First-principles data

GGA-PBE predicts that the neutral point defect V$_\text{Y}$ in Y$_2$EuSe$_4$ in I$\bar{4}$2d (28-atom cell) has a cell spin magnetic moment of 25 Bohr magnetons and a highest spin moment of any atom of 6.524 Bohr magnetons. GGA-PBEsol gives the point defect Ga$_\text{Co}$ in Rh$_2$CoO$_4$ in I4$_1$/amd (1 in 4) (remark: doubtful: the moment doesn't fit the electron count, so bands are partly filled on this k-mesh) a cell spin magnetic moment of 2.38 Bohr magnetons and a highest spin moment of any atom of 2.265 Bohr magnetons. GGA-PBE gives a neutral F interstitial in 2H-CuAlO2 in P63/mmc (32-atom cell) a cell spin magnetic moment of 0.999 Bohr magnetons and a highest spin moment of any atom of 0.239 Bohr magnetons. r²SCAN predicts that the point defect P$_\text{S}$ (next to 1 Mg and 3 Zn) in Zn$_2$CdMgS$_4$ in R3m (25% P) (remark: doubtful) has a cell spin magnetic moment of 0.306 Bohr magnetons and a highest spin moment of any atom of 0.126 Bohr magnetons. DFT-LDA predicts that a neutral F interstitial in rutile ZnF2 in P42/mnm (24-atom cell) has a cell spin magnetic moment of 1 Bohr magnetons and a highest spin moment of any atom of 0.449 Bohr magnetons. GGA-PBE gives O substituting for N in wurtzite AlN in P63mc (1 in 24) (remark: doubtful) a cell spin magnetic moment of 0.099 Bohr magnetons and a highest spin moment of any atom of 0.004 Bohr magnetons. PW91 predicts that the point defect P$_\text{C}$ (site 1 of 3) in 6H-SiC in P6$_3$mc (1 in 24) (remark: doubtful) has a cell spin magnetic moment of 0.372 Bohr magnetons and a highest spin moment of any atom of 0.009 Bohr magnetons. r²SCAN predicts that a neutral Al interstitial in zinc-blende AlP in F-43m (32-atom cell) (remark: doubtful: the moment doesn't fit the electron count, so bands are partly filled on this k-mesh) has a cell spin magnetic moment of 0.778 Bohr magnetons and a highest spin moment of any atom of 0.014 Bohr magnetons. PBEsol+D3(BJ) predicts that the point defect Se$_\text{Cl}$ (site 2 of 3) in Cs$_6$Cl$_5$Br in Cmmm (10% Se) has a cell spin magnetic moment of 1 Bohr magnetons and a highest spin moment of any atom of 0.762 Bohr magnetons. PW91 predicts that the point defect O$_\text{P}$ (next to 1 Al and 3 In) in Al$_2$InP$_2$As in P3m1 (1 in 8) (remark: doubtful: the moment doesn't fit the electron count, so bands are partly filled on this k-mesh) has a cell spin magnetic moment of 0.551 Bohr magnetons and a highest spin moment of any atom of 0.049 Bohr magnetons. PBE+D3(BJ) predicts that a neutral Ga interstitial in InGaN2 in P3m1 (48-atom cell) (remark: doubtful: the moment doesn't fit the electron count, so bands are partly filled on this k-mesh) has a cell spin magnetic moment of 0.875 Bohr magnetons and a highest spin moment of any atom of 0.224 Bohr magnetons. BLYP gives the point defect N$_\text{O}$ (site 4 of 4) in W$_2$GaCuO$_8$ in P2 (1 in 16) a cell spin magnetic moment of 1 Bohr magnetons and a highest spin moment of any atom of 0.373 Bohr magnetons. r2SCAN+D3(BJ) predicts that the point defect As$_\text{S}$ (site 1 of 4) in MoWS$_2$Se$_2$ in P3m1 (1 in 12) (remark: doubtful) has a cell spin magnetic moment of 0.205 Bohr magnetons and a highest spin moment of any atom of 0.038 Bohr magnetons. GGA-PBEsol gives the neutral point defect V$_\text{Mg}$ (site 1 of 2) in Zn$_2$MgO$_3$ in Cm (36-atom cell) a cell spin magnetic moment of 2 Bohr magnetons and a highest spin moment of any atom of 0.249 Bohr magnetons. GGA-PBEsol predicts that the point defect La$_\text{Sr}$ in cotunnite-type SrH$_2$ in Pnma (1 in 8) (remark: doubtful) has a cell spin magnetic moment of 0.264 Bohr magnetons and a highest spin moment of any atom of 0.041 Bohr magnetons. r²SCAN predicts that the neutral point defect V$_\text{Hf}$ in ordered Hf$_{0.5}$Zr$_{0.5}$O$_2$ in P$\bar{4}$m2 (24-atom cell) has a cell spin magnetic moment of 4 Bohr magnetons and a highest spin moment of any atom of 0.647 Bohr magnetons. PBE+D3(BJ) gives the neutral point defect H$_\text{i}$ in ordered Ga$_{0.5}$Al$_{0.5}$P in P$\bar{4}$m2 (32-atom cell) (remark: doubtful: the moment doesn't fit the electron count, so bands are partly filled on this k-mesh) a cell spin magnetic moment of 0.842 Bohr magnetons and a highest spin moment of any atom of 0.098 Bohr magnetons. GGA-PBEsol gives vanadium at the hafnium position in ordered Hf$_{0.5}$Ti$_{0.5}$S$_2$ in Cmmm (1 in 4) (remark: doubtful: the moment doesn't fit the electron count, so bands are partly filled on this k-mesh) a cell spin magnetic moment of 0.556 Bohr magnetons and a highest spin moment of any atom of 0.413 Bohr magnetons. r2SCAN0 gives the neutral point defect Ga$_\text{i}$ in GaScCu$_2$O$_4$ in P$\bar{3}$m1 (32-atom cell) (remark: doubtful) a cell spin magnetic moment of 0.500 Bohr magnetons and a highest spin moment of any atom of 0.098 Bohr magnetons. GGA-PBE gives the point defect P$_\text{C}$ (site 5 of 5) in Hf$_2$Si$_3$C$_5$ in P3m1 (1 in 15) (remark: doubtful: the moment doesn't fit the electron count, so bands are partly filled on this k-mesh) a cell spin magnetic moment of 0.842 Bohr magnetons and a highest spin moment of any atom of 0.173 Bohr magnetons. revPBE gives the point defect Sb$_\text{S}$ in a sheet of WSSe (1 in 12) (remark: doubtful: the moment doesn't fit the electron count, so bands are partly filled on this k-mesh) a cell spin magnetic moment of 0.579 Bohr magnetons and a highest spin moment of any atom of 0.062 Bohr magnetons. GGA-PBEsol gives the neutral point defect V$_\text{As}$ (site 1 of 3) in ordered AlP$_{0.4}$As$_{0.6}$ in Cm (30-atom cell) a cell spin magnetic moment of 0.977 Bohr magnetons and a highest spin moment of any atom of 0.043 Bohr magnetons. r²SCAN predicts that the point defect Cs$_\text{Ca}$ in matlockite-type CaFCl (1 in 8) has a cell spin magnetic moment of 0.999 Bohr magnetons and a highest spin moment of any atom of 0.234 Bohr magnetons. PBE0 predicts that the neutral point defect Al$_\text{Sb}$ in ordered AlSb$_{0.5}$P$_{0.5}$ in P$\bar{4}$m2 (32-atom cell) has a cell spin magnetic moment of 2 Bohr magnetons and a highest spin moment of any atom of 0.154 Bohr magnetons.